Simulation summary

Task: estimate the HSE result for Ga2ZnTe3S in P1.
Answer: electronic permittivity 7.81, refractive index 2.80, birefringence 0.111, reflectance below the gap 0.224 and electronic polarisability 32.1 Å³ per formula unit